DFT-PBE run on TiMo3N4 (P-6m2), +1.5% biaxial strain in the (0001) plane finished: volume per atom = 10.2 Å³ per atom